Crystal & Space group & Case & Method & Remark & Result \\
\hline
TaMoCo5Pt & Amm2 & Nb substitutional on Ta, 1 out of 4 & r²SCAN & - & DOS near E_F (about ±0.4 eV) 0.650 states/eV per atom; spin polarization near the Fermi level -13.45 %; total magnetization of the cell 16.2 μB; largest on-site spin moment 1.181 μB \\
Ta3W2N5 & P-6m2 & neutral N vacancy (site 1 of 3), 40-atom cell & r2SCAN+SOC & - & DOS near E_F (about ±0.4 eV) 0.276 states/eV per atom \\
MoSiC2 & P1 & - & PBEsol & doubtful: it relaxed to a cell whose proportions differ from the given one's by over 8% & DOS near E_F (about ±0.4 eV) 0.407 states/eV per atom \\
Ta4AlC3 MAX phase & - & - & LAK & - & DOS near E_F (about ±0.4 eV) 0.320 states/eV per atom \\
YPd4Zn8 & C2/m & neutral Zn vacancy (12-fold site), 26-atom host supercell & HSE03 & - & DOS near E_F (about ±0.4 eV) 0.397 states/eV per atom \\
Ti6Pb2O & P-3m1 & Sn substitutional on Pb, 1 out of 6 & r2SCAN+SOC & - & DOS near E_F (about ±0.4 eV) 0.930 states/eV per atom \\
Ca2Ir4ZnGa3 & P-4m2 & - & r²SCAN & - & DOS near E_F (about ±0.4 eV) 0.376 states/eV per atom \\
SnGe7 & R3 & In substitutional on Ge (site 1 of 3), 1 out of 28 & HSE06 & - & DOS near E_F (about ±0.4 eV) 0.153 states/eV per atom \\
Sr2Pd5Au5 & Pmmm & - & HSE06 & - & DOS near E_F (about ±0.4 eV) 0.251 states/eV per atom \\
Sn3Ge11 & R3m & - & BEEF-vdW & - & DOS near E_F (about ±0.4 eV) 0.065 states/eV per atom \\
NbNiSn & F-43m & - & HISS & - & DOS near E_F (about ±0.4 eV) 0.673 states/eV per atom \\
Ca2Au2AsSb & P3m1 & - & vdW-DF-cx & - & DOS near E_F (about ±0.4 eV) 0.099 states/eV per atom \\
Y4Rh3Au & P4/mmm & La substitutional on Y (13-fold site), 1 out of 16 & r²SCAN & - & DOS near E_F (about ±0.4 eV) 0.537 states/eV per atom \\
Y5Sc4In4 & I4/m & - & LDA & - & DOS near E_F (about ±0.4 eV) 1.174 states/eV per atom \\
LaScCo2GeSi & Imm2 & - & r²SCAN & - & DOS near E_F (about ±0.4 eV) 0.533 states/eV per atom; G_VRH 41.12 GPa; aggregate Young's modulus Y (VRH) 102.2 GPa; Poisson's ratio (Hill) 0.242; longitudinal sound speed in the polycrystalline material 4.472 km s⁻¹; transverse wave speed c_T in a polycrystalline solid 2.608 km s⁻¹ \\
LaPtGa3 & Fmm2 & - & PBEsol & - & DOS near E_F (about ±0.4 eV) 0.460 states/eV per atom \\
orthorhombic W2C & - & P substitutional on C, x_P = 12.5% & r²SCAN & - & DOS near E_F (about ±0.4 eV) 0.490 states/eV per atom \\
Pt2CuAl & P4/mmm & Sn substituting for Cu, 1 in 8 & r2SCAN+D3(BJ) & - & DOS near E_F (about ±0.4 eV) 0.219 states/eV per atom \\
corundum-type V2O3 & R-3c & Mo substitutional on vanadium, 1 out of 16 & PBEsol & - & DOS near E_F (about ±0.4 eV) 0.521 states/eV per atom; spin polarization near the Fermi level 19.58 %; total magnetization of the cell 15.87 μB; largest on-site spin moment 1.115 μB \\
HfZr3Sb2As2 & P3m1 & - & r²SCAN & - & DOS near E_F (about ±0.4 eV) 0.311 states/eV per atom \\
Co3Pd2 & P3m1 & Ag substitutional on Pd (site 2 of 4), x_Ag = 8.33% & PBEsol & - & DOS near E_F (about ±0.4 eV) 0.977 states/eV per atom; spin polarization near the Fermi level -62.89 %; total magnetization of the cell 34.84 μB; largest on-site spin moment 1.933 μB \\
Hf2TaWSi2 & Pmn2_1 & - & BLYP & - & DOS near E_F (about ±0.4 eV) 0.281 states/eV per atom \\
L12 Au3Cu & - & Hf substitutional on Au, x_Hf = 8.33% & HSE06 & - & DOS near E_F (about ±0.4 eV) 0.313 states/eV per atom \\
CeC3O6H3 & R3m & neutral H self-interstitial, 26-atom host supercell & PBEsol & - & DOS near E_F (about ±0.4 eV) 0.645 states/eV per atom; spin polarization near the Fermi level 62.03 %; total magnetization of the cell 1 μB; largest on-site spin moment 0.506 μB \\